cubic Pu3CSb (Pm-3m, cubic) by DFT (r2SCAN) → PDOS(EF) of plutonium 6d orbitals per eV per atom of Pu 0.33, PDOS(EF) of plutonium 5f orbitals per eV per atom of Pu 2.74, PDOS(EF) of carbon 2p orbitals per eV per atom of C 0.052, PDOS(EF) of antimony 5s orbitals per eV per atom of Sb 0.050, PDOS(EF) of antimony 5p orbitals per eV per atom of Sb 0.25
trigonal In3Pt2 (P-3m1, trigonal) by DFT (r2SCAN) → interband ε2 at 0.5 eV 23, interband ε2 at 0.75 eV 17, interband ε2 at 1 eV 12, interband ε2 at 1.25 eV 14, interband ε2 at 1.5 eV 17, interband ε2 at 2 eV 27
tetragonal Pd6TiZr (P4/mmm, tetragonal) by DFT (r2SCAN) → average volume of zirconium atoms by Bader partitioning 12.3 Å³, average volume of titanium atoms by Bader partitioning 9.8 Å³, average volume of palladium atoms by Bader partitioning 16.8 Å³
CaNi2(PO4)2 (R-3) by r²SCAN+U → largest magnetic moment from the spin density integrated over an atomic sphere 1.72 μB
Ba4LaPt3O12 (C2/m) by DFT (r2SCAN) → G-modulus 35.8 GPa, Young modulus 96.2 GPa, Poisson coefficient 0.35, mass per unit volume 7.74 g/cm³, bulk modulus 101 GPa, universal anisotropy factor AU 0.57
monoclinic GaNi2P (P21/c, monoclinic) by DFT (r2SCAN) → real part of the dielectric function at 633 nm 2.1, absorptive part ε2 of the complex permittivity for 633 nm light 20
Mg3BiN (Pm-3m) by r²SCAN shifted to the HSE06 gap + spin-orbit coupling → absorption coefficient at 589 nm from direct transitions 13 per μm, ideal solar cell efficiency η (thickness L = 0.5 μm, direct absorption) 22.6 %
monoclinic SnIn2Mg8 (C2/m, monoclinic) by DFT (r2SCAN) → average net Bader charge per Mg atom 1.05 e, average net Bader charge per In atom -2.53 e, average net Bader charge per Sn atom -3.29 e
orthorhombic CaGeN2 (Pna21, orthorhombic) by DFT (r2SCAN) → absolute value of eQV_zz/h at the germanium nucleus 13.4 MHz, highest NQR transition frequency for Ge 2.12 MHz
cubic HfFe2Sb (Fm-3m, cubic) by DFT (r2SCAN) → Fermi-level DOS including spin-orbit effects 0.29 per eV per atom
ScCo6As4 (P-6m2) by DFT (r2SCAN) → computed bandgap energy 0.00 eV
ZrTaAlC (P-3m1) by DFT (r2SCAN) → mean imaginary dielectric constant ε₂ due to interband transitions at wavelengths of 800 to 2500 nm 30
hexagonal InZn (P63/mmc, hexagonal) by DFT (r2SCAN) → unscreened free-electron (Drude) plasma energy 8.36 eV, lowest principal unscreened plasma frequency 8.19 eV, energy of the lowest plasmon mode 11.41 eV, plasmonic quality factor −ε1/ε2 at 633 nm 1.8, solar absorptance αs (opaque) 16 %, luminous transmittance of a 10 nm thick film 14 %
monoclinic Hg5At2 (C2/m, monoclinic) by r²SCAN + spin-orbit coupling → r2SCAN gap with SOC 0.27 eV
Sc6In2C (Fm-3m) by DFT (r2SCAN) → PDOS(EF) of scandium 3d orbitals per eV per atom of Sc 0.81, PDOS(EF) of indium 5s orbitals per eV per atom of In 0.004, PDOS(EF) of indium 5p orbitals per eV per atom of In 0.17, PDOS(EF) of carbon 2p orbitals per eV per atom of C 0.055
Zr3Ni2PtAl3 (P-62m) by DFT (r2SCAN) → electronic DOS at the Fermi energy 0.77 per eV per atom